Simulation summary

Q: What does DD-PBE0 on HSE06 geometries give for N on O's site next to Sr on Hf's site in HfZrO4 (Pc) (polar orthorhombic phase, Hf and Zr in alternate (001) planes, charge +2, spin 1/2, on the O site with 2 Hf and 1 Zr at a mean 2.11 Å, about C1 symmetry)?
A: The net unpaired spin on all hafnium atoms combined is 0.01 electrons, the net unpaired spin on all nitrogen atoms combined is 0.56 electrons, the net unpaired spin on all oxygen atoms combined is 0.40 electrons, the net unpaired spin on all strontium atoms combined is 0.00 electrons and the net unpaired spin on all zirconium atoms combined is 0.03 electrons.

Task: estimate the PBEsol on HSE06 geometries result for Mg on Hf's site next to a vacancy of O in HfO2 (Pca21) (charge +1, spin 1/2, on the O site with 3 Hf at a mean 2.10 Å, about C1 symmetry) (remark: this charge is never the stable one; the electron may be partly the host's own).
Answer: net unpaired spin on all hafnium atoms combined -0.03 electrons, net unpaired spin on all magnesium atoms combined 0.00 electrons and net unpaired spin on all oxygen atoms combined 1.03 electrons